Formula & Symmetry & System & Theory & Remark & Result \\
\hline
amorphous In-Ga oxide (In:Ga = 1:5) & - & Ga atom (bonded to 4 O; 3.93 Å from the defect) at an O vacancy holding one H (charge +1; as H on metal; the missing O was bonded to 3 Ga; nearest metals Ga at 2.0 Å, Ga at 2.1 Å, Ga at 2.2 Å, In at 3.5 Å and In at 3.7 Å) & HSE06 on r²SCAN geometries & such values missed their lab check; a learned potential made the glass & ⁷¹Ga quadrupolar coupling constant C_Q 15.4 MHz \\
monoclinic HfO$_2$ & P2$_1$/c, no. 14 & Ca$_\text{Hf}$-Vac$_\text{O}$ complex, 3-coordinate O site, mean O–Hf bond length 2.08 Å, spin-only moments 1 μB (charge -1) and 0 μB (charge -2), charge -2 in a higher-lying local minimum & DFT-HSE06 & - & mass-weighted structural difference ΔQ = (Σ m$_i$ ΔR_i²)^½ between charge states -1 and -2 2.66 amu^½ Å; largest atomic displacement between the -1 and -2 charge states 0.14 Å \\